First-principles data

formula, space group, system, functional, remark, ΔHf [eV per atom]
Mg2CdZnSe2S2, C2/m, 2 + 2 superlattice, DFT-PBE, doubtful: it includes the strain energy of another functional's geometry, -0.88
ordered Hf0.5Ti0.5N, "P-6m2, no. 187", -, DFT (LDA), -, -2.09
IrCoSi2, Pmc21, -, DFT-PBE, -, -0.62
CsLuScCAs, "P4mm, no. 99", 2/2 superlattice, RPBE, doubtful: it includes the strain energy of another functional's geometry, -0.46